When MgTiIrGa (F-43m) (+2% uniaxial strain along [111], other dimensions held) is calculated with DD-r2SCANH, the calculated band gap E$_g$ is 1.38 eV.